Simulation summary

Q: What does DFT-r2SCAN give for EuRuO4 (Pbcn)?
A: The ΔEf is -2.01 eV per atom.

Task: estimate the DFT-r2SCAN result for monoclinic Ba2CuAu2 (C2/m, #12).
Answer: ΔEf -0.58 eV per atom

Task: estimate the DFT-r2SCAN result for monoclinic Cu13SnVAs2S16 (Cc, #9).
Answer: ΔEf -0.42 eV per atom

Q: What does DFT-r2SCAN give for tetragonal Zr5Ru4In (P4/mmm, #123)?
A: The ΔEf is -0.63 eV per atom.

Task: estimate the DFT-r2SCAN result for monoclinic Y2PdZn (P21/m, #11).
Answer: ΔEf -0.64 eV per atom

Q: What does DFT-r2SCAN give for tetragonal PdZnAl4 (I41/amd, #141)?
A: The ΔEf is -0.35 eV per atom.

Q: What does DFT-r2SCAN give for rhombohedral Y2Mg2In (R-3m, #166)?
A: The ΔEf is -0.27 eV per atom.

Task: estimate the DFT-r2SCAN result for atacamite-type Cd2(OH)3Cl.
Answer: ΔEf -1.22 eV per atom

Q: What does r²SCAN+U give for monoclinic Na2UNpO6 (P21/c, #14)?
A: The ΔEf is -2.99 eV per atom.

Task: estimate the r²SCAN+rVV10 result for rhombohedral TlIrO3 (R-3, #148).
Answer: ΔEf -0.83 eV per atom

Task: estimate the r²SCAN+rVV10 result for tetragonal La2SeS (P4/mmm, #123).
Answer: ΔEf -2.35 eV per atom

Task: estimate the DFT-r2SCAN result for rhombohedral BaNi4Sb2 (R-3m, #166).
Answer: ΔEf -0.38 eV per atom

Q: What does DFT-r2SCAN give for Sr3Cu2In3 (C2/m)?
A: The ΔEf is -0.38 eV per atom.

Q: What does DFT-r2SCAN give for half-Heusler TaIrSn?
A: The ΔEf is -0.62 eV per atom.

Q: What does r²SCAN+rVV10 give for monoclinic CsPb3Cl7 (C2/m, #12)?
A: The ΔEf is -1.59 eV per atom.

Q: What does DFT-r2SCAN give for Ba2AgAu4Si3 (P-4m2)?
A: The ΔEf is -0.46 eV per atom.